DFT results

compound	symmetry	system	method	elastic Debye temperature [K]
Mg2SnTe4	#121	-	BLYP+D3(BJ)	162.6
MgZnHg2Te4	#121	-	DFT-PBEsol	161.5
NaNi2In2	C2/m	on the lattice of SrNi2In2	DFT-r2SCAN	217.0
Rh5NiAl6	Cmmm	-	DFT-r2SCAN	472.0
ScRhGa	#62	-	DFT-PBEsol	283.9
ThBi	#194	-	DFT-HSE06	171.2
TaW3Pt2	#65	-	DFT-r2SCAN	287.4
Ni3Ag3Ga2	#47	on the lattice of Ni3Cu3Ga2	DFT-HSE06	426.9